Within PBEsol on HSE06 geometries, the strontium-niobium pair (SrZr–NbZr) in baddeleyite (ZrO₂) (charge -2, spin 1/2, about C1 symmetry, nucleus: Zr with 7 O at 1.99 to 2.31 Å, 3.92 Å from the atom with the most spin) (remark: not checked against measurements) is found to have a quadrupolar coupling constant of ⁹¹Zr of -35.1 MHz.

The tungsten-lanthanum pair (WHf–LaZr) in HfZrO₄ (Pc) (polar orthorhombic phase, Hf and Zr in alternate (001) planes, charge -1, spin 1, about C1 symmetry, nucleus: Zr with 7 O at 2.04 to 2.25 Å, 3.43 Å from the atom with the most spin) was studied in HSE06 (remark: not checked against measurements; the sign means little, as η is near 1), where its quadrupolar coupling constant of ⁹¹Zr equals 14.8 MHz and its nuclear quadrupole coupling asymmetry η equals 0.91.